mBEEF predicts that a (100) slab of CdZn4Se4Te (space group I-4m2) (6.2 Å film) has an ionization potential (IP) of 5.67 eV.

r2SCAN+D3(BJ) predicts that a neutral oxygen vacancy defect (site 2 of 4) in AgSO4 (space group P-1) (36-atom cell) has an average DOS within approximately ±0.4 eV of the Fermi level of 0.282 states/eV per atom.